First-principles data

| compound | symmetry | theory | average distance from the Sc site to its 8 nearest neighbors [Å] |
|---|---|---|---|
| Y$_{4}$ZrScZn$_{6}$ | No. 12 | r²SCAN | 3.045 |
| LuScTa2O8 | C2 | r²SCAN | 2.259 |